Task: estimate the DFT (LDA) result for the (001) surface of RuAl2 (Fddd) (11.0 Å film) (remark: doubtful: it includes the strain energy of another functional's geometry).
Answer: surface energy 2.24 J/m2

Task: estimate the DFT-r2SCAN result for the K2HfH6 (10-10) surface (P-62m) (10.9 Å film).
Answer: surface energy 0.45 J/m2

Q: What does SevenNet-l3i5 (machine-learned potential) give for the CrIr (100) surface (Cmmm) (11.4 Å film)?
A: The surface energy is 3.01 J/m2.

Task: estimate the MACE-MPA-0 (machine-learned potential) result for the (10-10) surface of Fe2Co (P-3m1) (10.3 Å film).
Answer: surface energy 2.72 J/m2

Q: What does DFT-HSE06 give for the ordered In0.6Ga0.4P0.6Sb0.4 (010) surface (Cm) (8.4 Å film)?
A: The surface energy is 0.51 J/m2.

Task: estimate the DFT-HSE06 result for the La3In2 (010) surface (Immm) (7.4 Å film) (remark: doubtful: it includes the strain energy of another functional's geometry).
Answer: surface energy 0.97 J/m2

Task: estimate the MS-B86bl result for the (100) surface of SrScAs (P4/nmm) (6.4 Å film) (remark: doubtful: it includes the strain energy of another functional's geometry).
Answer: surface energy 0.71 J/m2

Q: What does r²SCAN+SOC give for the (10-10) surface of SrPt2CuSi2 (P-3m1) (10.8 Å film) (remark: doubtful: it includes the strain energy of another functional's geometry)?
A: The surface energy is 1.62 J/m2.

Q: What does DFT-PBEsol give for the (010) surface of Ti2WCo3Ge3 (Amm2) (15.7 Å film)?
A: The surface energy is 2.56 J/m2.

Task: estimate the DFT (LDA) result for the AlZrTaO6 (100) surface (P42nm) (7.0 Å film) (remark: doubtful: it includes the strain energy of another functional's geometry).
Answer: surface energy 1.66 J/m2

Task: estimate the SevenNet-0 (machine-learned potential) result for the Sr2Ti2AsSbOF2 (100) surface (I4mm) (4.0 Å film).
Answer: surface energy 0.67 J/m2

Q: What does HISS give for the MgRuNiGa (110) surface (F-43m) (4.2 Å film) (remark: doubtful: it includes the strain energy of another functional's geometry)?
A: The surface energy is 1.72 J/m2.

Task: estimate the DFT-PBEsol result for the ordered Hg0.2Zn0.8S0.6Se0.4 (100) surface (Imm2) (5.9 Å film).
Answer: surface energy 0.45 J/m2

Q: What does DFT-PBEsol give for the ScZrRuFe (110) surface (F-43m) (11.1 Å film)?
A: The surface energy is 2.24 J/m2.

Q: What does HISS give for the Fe5Sn (10-10) surface (P-3m1) (7.1 Å film) (remark: doubtful: it includes the strain energy of another functional's geometry)?
A: The surface energy is 1.70 J/m2.

Task: estimate the r²SCAN+SOC result for the Cu3Au-type MgPt3 (111) surface (4.5 Å film).
Answer: surface energy 1.66 J/m2

Task: estimate the optB86b-vdW result for the CsNaPH (11-20) surface (P3m1) (20.3 Å film) (remark: doubtful: it includes the strain energy of another functional's geometry).
Answer: surface energy 0.42 J/m2

Q: What does SevenNet-0 (machine-learned potential) give for the NiCu2Sn4 (001) surface (C2/m) (10.3 Å film)?
A: The surface energy is 0.44 J/m2.

Task: estimate the DFT-PBEsol result for the NbWAl6 (010) surface (C2/m) (5.8 Å film).
Answer: surface energy 2.02 J/m2

Q: What does DFT-r2SCAN give for the aluminium (110) surface (I4/mmm) (4.0 Å film) (remark: doubtful: it includes the strain energy of another functional's geometry)?
A: The surface energy is 1.16 J/m2.
Measurements on Al (Fm-3m) find a mean surface energy of 1.14 J/m² (in ultra high vacuum or helium).

Task: estimate the DFT (LDA) result for the TiRh2Al (100) surface (I4/mmm) (6.2 Å film) (remark: doubtful: it includes the strain energy of another functional's geometry).
Answer: surface energy 2.66 J/m2

Q: What does DFT-PBEsol give for the Co3PtNi2 (001) surface (I41/amd) (15.8 Å film)?
A: The surface energy is 2.88 J/m2.

Q: What does r²SCAN+rVV10 give for the CoPt4Cu5 (001) surface (P-1) (11.3 Å film)?
A: The surface energy is 2.30 J/m2.

Q: What does HISS give for the (100) surface of Ti4Fe (I4/m) (7.1 Å film) (remark: doubtful: it includes the strain energy of another functional's geometry)?
A: The surface energy is 2.86 J/m2.

Task: estimate the vdW-DF result for the NaTl2CrCl6 (11-20) surface (P-3m1) (13.8 Å film) (remark: doubtful: it includes the strain energy of another functional's geometry).
Answer: surface energy 0.23 J/m2

Q: What does DFT-PBEsol give for the (110) surface of V2MoMn (Fm-3m) (4.2 Å film)?
A: The surface energy is 3.05 J/m2.

Q: What does HISS give for the LaScCu4 (10-10) surface (P6/mmm) (7.3 Å film) (remark: doubtful: it includes the strain energy of another functional's geometry)?
A: The surface energy is 1.23 J/m2.

Task: estimate the DFT-r2SCAN result for the Zr3MoRu2Si3 (010) surface (Amm2) (17.7 Å film).
Answer: surface energy 2.63 J/m2

Q: What does DFT-r2SCAN give for the Sn3Ge4C (11-20) surface (P3m1) (4.0 Å film)?
A: The surface energy is 0.63 J/m2.

Task: estimate the PET-OMat-S (machine-learned potential) result for the (11-20) surface of Ca2BiS (R-3m) (4.0 Å film).
Answer: surface energy 0.54 J/m2

Task: estimate the r²SCAN+rVV10 result for the (010) surface of Y2Ni2Ga (Immm) (13.2 Å film).
Answer: surface energy 1.61 J/m2

Q: What does DFT-r2SCAN give for the TaVRuAl (110) surface (F-43m) (4.4 Å film)?
A: The surface energy is 2.53 J/m2.